{"formula": "thermal atomic layer deposition of Mo on Mo(111) from Mo(C₆H₆)₂ and O₂, with Mo(C₆H₆)₂ dosed first", "case": "doses: 10 Pa for 2 s then 100 Pa for 10 s, with 5 s purges", "xc": "a mean-field microkinetic model on optB88-vdW//rev-vdW-DF2 (worse than guessing on published processes)", "remark": "this model missed its lab check; the growth of metal is probably false, as such processes give oxides; the model has no sink for the precursor's carbon, so any that stays limits growth; saturation is unsure, as dense layers rebuild the surface; self-limited growth", "net Mo loading per cycle at T = 400 °C [atoms/nm²]": 1.8}